DFT results

## V2FeO4 in I4_1/a
r²SCAN+U results
rms displacement at 298 K (Fe, c): 0.071 Å
rms displacement at 298 K (Fe, perpendicular to c): 0.091 Å
rms displacement at 298 K (V, c): 0.069 Å
rms displacement at 298 K (V, perpendicular to c): 0.065 Å
rms displacement at 298 K (O, c): 0.075 Å
rms displacement at 298 K (O, perpendicular to c): 0.074 Å